First-principles data

DFT-LDA run on Fe2Pt3 (space group R-3m), -1% biaxial strain in the (0001) plane finished: lattice constant a = 2.687 Å, lattice constant c = 32.34 Å, density = 17.17 g/cm³, mean distance to the nearest neighbour = 2.553 Å, shortest distance from Pt to its first shell of neighbours = 2.572 Å, longest distance from Pt to its first shell of neighbours = 2.841 Å